First-principles data

## anion-first Al4AsSb3/In2PAs interface with In2PAs under −1% strain
GGA-PBEsol results
size of the barrier's strain: 1.90 %